DFT results

a shorted parallel-plate capacitor made of (0001)-oriented WZ Ga$_{0.67}$Sc$_{0.33}$N and (111)-oriented, carbon-terminated TiC electrodes (8 cation planes thick, ordered alloy with zigzag chains of the rarer cation, rock-salt TiC strained to fit the film, single domain, at the interface that the polarization points away from) was studied in r²SCAN+rVV10 (remark: not checked against measurements; the electrode is strained by up to 6.3%; an electrode reconstructed; an interface reacted), where its interfacial N–C contact density (N in the film, C in the electrode) equals 10.6 per nm², its minimum distance between N in the film and C in the electrode equals 1.37 Å, its average N(film)–C(electrode) bond length equals 1.41 Å, its interfacial Ga–C contact density (Ga in the film, C in the electrode) equals 7.0 per nm², its minimum distance between Ga in the film and C in the electrode equals 1.99 Å and its average Ga(film)–C(electrode) bond length equals 2.01 Å.